Simulation summary

Compound; Case; Method; Remark; Base-10 logarithm of the per-site net rate in s⁻¹ at 150 °C, assuming no competing reactions; Base-10 logarithm of the per-site net rate in s⁻¹ at 250 °C, assuming no competing reactions; Base-10 logarithm of the per-site net rate in s⁻¹ at 350 °C, assuming no competing reactions
amorphous HfO2 with 6.7×10¹⁴ OH/cm²; "reaction [C5H7O2]* + Hf(MeCp)2Me2 → Me* + [C5H7O2]Hf(MeCp)2Me* (Hf(MeCp)2Me2 = dimethylbis(methylcyclopentadienyl)hafnium) at a full inhibitor layer of acetylacetone (enol) (bound by Hacac + OH* → C5H7O2* + H2O; 3.3 per nm²), 10 Pa gas pressure, 1.19 nm² cell"; transition-state theory on r2SCAN+rVV10; "not checked against measurements; from a constrained structure, not a true saddle; one patch of a glass that a learned potential made; the final products' energy is unknown; with estimated vibrations"; -30.5; -25.3; -21.7